Calculated properties

With r2SCAN+rVV10, we obtain for the (10-14) surface of SrZn(CO3)2 (R-3) a surface energy of 0.56 J/m².

Calculations on the (001) Fe₂Pt surface (I4₁/amd) with r²SCAN yield a surface energy of 2.03 J/m².

With r2SCAN+rVV10, we obtain for the (322) Cd₃Zn₂TeSe₄ surface (P1) a surface energy of 0.47 J/m².

Calculations on the (103) Mn₅ZnGa₄ surface (P4/mmm) with r²SCAN yield a surface energy of 1.35 J/m².

Calculations on the (010) NaDyTi₂O₆ surface (Pmn2₁) with r2SCAN+U yield a surface energy of 1.09 J/m².

With r²SCAN, we obtain for the (110) surface of IrAg8 (I4/mmm) a surface energy of 1.00 J/m².

Calculations on the (310) surface of MnV2O4 (Fd-3m) with r²SCAN (remark: may be polar) yield a surface energy of 1.51 J/m².

Calculations on the (112̄1) C₆O₃N₆ surface (P6₃/m) with r2SCAN+D4 yield a surface energy of 0.11 J/m².

Calculations on the (10-10) surface of wurtzite AlN (P63mc) with r²SCAN yield a surface energy of 2.42 J/m².

Calculations on the (011̄3) Ca₃HgBi₂ surface (P3̄m1) with r²SCAN yield a surface energy of 0.53 J/m².

With r²SCAN, we obtain for the (112̄0) PbMgO₃ surface (R3c) a surface energy of 1.31 J/m².

Calculations on the (111̄) CuGaSeS surface (Cc) with r²SCAN yield a surface energy of 0.49 J/m².